With PBEsol ΔSCF on r2SCAN+rVV10 geometries, we obtain for a surface Mo atom (bonded to 2 H and 10 Mo; level with the adsorbate-free surface's top heavy atom) beside the adsorbed product of the step H2 → H* + H* (H2 dissociates at a bond to H) on bare Mo(110) surface (adsorbate coverage of 0.89 per nm²) (remark: the product may have lower forms) an EB(Mo 3d5/2) (EF = 0, calibrated to one experimental line) of 227.77 eV and a ΔBE(Mo 3d5/2) vs. the substrate peak of -0.12 eV.